First-principles data

Calculations on MgBi<sub>4</sub>O<sub>8</sub> [P1] with r2SCAN shifted to the HSE06 gap yield a 589 nm refractive index along an indicatrix axis inclined at 19° to a of 2.48, a refractive index at 589 nm in a direction 15° from the b axis of 2.66 and a refractive index n for 589 nm light polarised at 30° to the c axis of 2.95.
With r2SCAN+U, we obtain for InMoO4 [C2/c] a Mo quadrupolar coupling constant C<sub>Q</sub> (absolute value) of 1.71 MHz and a highest ν<sub>NQR</sub>(Mo) of 0.492 MHz.
With r²SCAN, we obtain for Pt<sub>4</sub>PdRh [Fddd] a Rh magnetic moment of 0.94 μB and a Pd magnetic moment of 0.32 μB.
With HSE06, we obtain for RuBiCaO<sub>6</sub> [P-31c] a theoretical direct gap E<sub>g</sub>^dir of 2.14 eV.
Calculations on the 119Sn Mössbauer spectrum of Sn<sub>2</sub>In<sub>3</sub>AuCa<sub>3</sub> [P-62m] with r²SCAN yield an isomer shift (IS) at the Sn site relative to CaSnO<sub>3</sub> or SnO<sub>2</sub> of 1.97 mm/s, a ΔE<sub>Q</sub>(Sn) of 1.77 mm/s, a Sn-site V<sub>zz</sub> of -21.4 ×10²¹ V/m² and a Sn-site field-gradient asymmetry parameter of 0.00.
With r2SCAN+rVV10 shifted to the HSE06 gap, we obtain for In<sub>2</sub>ScNaBr<sub>6</sub> [R3] an ordinary index n<sub>o</sub> at 589 nm (E ⊥ c) of 2.18 and a refractive index n in the crystallographic c direction at λ = 589 nm of 2.13.
Calculations on Fe<sub>6</sub>GeSi [P4/mmm] with r²SCAN yield a reflectance at a wavelength of 450 nm of 51 %, a reflectance at a wavelength of 550 nm of 53 %, a reflectance at a wavelength of 633 nm of 54 % and a reflectance at a wavelength of 650 nm of 53 %.
Calculations on Zn<sub>2</sub>Ag<sub>7</sub> [P-62m] with r²SCAN yield a compression modulus of 103 GPa.
Calculations on BaBi2F8 [C2/m] with r²SCAN yield an E above hull of 4 meV atom⁻¹, a cohesive energy per atom of 4.30 eV per atom, a mass density of 7.04 g/cc and a heat of formation with spin-orbit effects included of -2.950 eV per atom.
With r²SCAN, we obtain for KVO3 [P21/m] a conduction-band effective mass of 7.80 mₑ.
Calculations on V<sub>2</sub>O<sub>5</sub> [P-1] with r2SCAN+SOC yield a valence-band spin splitting of 0.00 meV, a valence-band spin-splitting constant of 0.00 eV Å, a spin-splitting energy ΔE (CB) of 0.00 meV and a spin-splitting coefficient α<sub>CB</sub> of 0.00 eV Å.
Calculations on AgCu<sub>7</sub> [I4/mmm] with r²SCAN yield an unscreened free-electron (Drude) plasma energy of 8.93 eV, a minimum unscreened ħω_p over polarizations of 8.83 eV, a plasmonic quality factor −ε<sub>1</sub>/ε<sub>2</sub> at 633 nm of 1.4, a solar absorptance α<sub>s</sub> (opaque) of 18 %, a visible light transmission (VLT) through a 10 nm film of 41 % and a mean imaginary part of the interband dielectric function from 800 to 2500 nm of 1.8.
With r²SCAN, we obtain for Cs<sub>3</sub>AcAs<sub>2</sub>O<sub>8</sub> [P-3m1] a V/N of 21 Å3/atom.
Calculations on HfRbCsTe<sub>3</sub> [C2/c] with r2SCAN+rVV10 yield a Rb quadrupolar coupling constant C<sub>Q</sub> (absolute value) of 10.6 MHz, a highest ν<sub>NQR</sub>(Rb) of 5.51 MHz, a Hf-site V<sub>zz</sub> of -10.1 ×10²¹ V/m², a Hf-site field-gradient asymmetry parameter of 0.68, a Hf quadrupolar coupling constant C<sub>Q</sub> (absolute value) of 820 MHz and a highest ν<sub>NQR</sub>(Hf) of 167 MHz.
With r2SCAN+rVV10, we obtain for ThAg<sub>2</sub>BaI<sub>8</sub> [P-1] an Ag 4d electron count per atom (filled states) of 9.9, a DOS-weighted average of E − E<sub>VBM</sub> over occupied Ag 4d states of -2.74 eV, a Ba 5p electron count per atom (filled states) of 6.0, a DOS-weighted average of E − E<sub>VBM</sub> over occupied Ba 5p states of -12.96 eV, a Th 6d electron count per atom (filled states) of 2.3 and a Th 5f electron count per atom (filled states) of 0.6.
Calculations on C<sub>7</sub>H<sub>6</sub>CdN<sub>4</sub>S<sub>2</sub> [P2<sub>1</sub>/c] with r2SCAN+rVV10 yield a H 1s electron count per atom (filled states) of 0.7, a DOS-weighted average of E − E<sub>VBM</sub> over occupied H 1s states of -5.63 eV, a S 3p electron count per atom (filled states) of 4.4 and a DOS-weighted average of E − E<sub>VBM</sub> over occupied S 3p states of -1.83 eV.
With r²SCAN, we obtain for Zn<sub>4</sub>PdSr<sub>2</sub>Si<sub>3</sub> [P-4m2] a volume-normalised absorption cross-section of a small spherical particle in water over 400–700 nm of 11 μm²/μm³ and a volume-normalised absorption cross-section of a small spherical particle in water over 700–1350 nm of 7.9 μm²/μm³.
Calculations on K5CoO2Te [P4/mmm] with r2SCAN+rVV10 yield an O quadrupolar coupling constant C<sub>Q</sub> (absolute value) of 0.379 MHz, a highest ν<sub>NQR</sub>(O) of 0.114 MHz, a Te-site V<sub>zz</sub> of 1.23 ×10²¹ V/m² and a Te-site field-gradient asymmetry parameter of 0.00.
With r2SCAN+rVV10, we obtain for the 121Sb Mössbauer spectrum of BaSbSe<sub>3</sub> [P2<sub>1</sub>/c] a Sb Mössbauer isomer shift with respect to InSb of -4.38 mm/s, a Sb quadrupole coupling constant of -4.29 mm/s, a Sb-site V<sub>zz</sub> of 9.79 ×10²¹ V/m² and a Sb-site field-gradient asymmetry parameter of 0.65.
Calculations on AuV<sub>4</sub>C<sub>2</sub>As [P-6m2] with r²SCAN yield a shortest V–C bond length of 2.01 Å, a shortest V–As bond length of 2.51 Å and a shortest V–Au bond length of 2.81 Å.
Calculations on PtIrMoTa [Pmmm] with r²SCAN yield a volume-normalised absorption cross-section of a small spherical particle in water over 400–700 nm of 8.6 μm²/μm³ and a volume-normalised absorption cross-section of a small spherical particle in water over 700–1350 nm of 4.6 μm²/μm³.
With HSE06, we obtain for TcSr<sub>2</sub>KO<sub>5</sub> [Immm] a theoretical energy band gap of 0.0 eV.
Calculations on BiY<sub>4</sub>SeS<sub>2</sub> [P2/m] with r²SCAN yield an occupied Se 4p band center relative to the Fermi level of -4.68 eV, a S 3p electron count per atom (filled states) of 4.6 and an occupied S 3p band center relative to the Fermi level of -5.55 eV.
With r²SCAN, we obtain for AlZn<sub>2</sub>Au<sub>2</sub> [Cmc2<sub>1</sub>] a volume-normalised absorption cross-section of a small spherical particle in water over 400–700 nm of 13 μm²/μm³ and a volume-normalised absorption cross-section of a small spherical particle in water over 700–1350 nm of 3.1 μm²/μm³.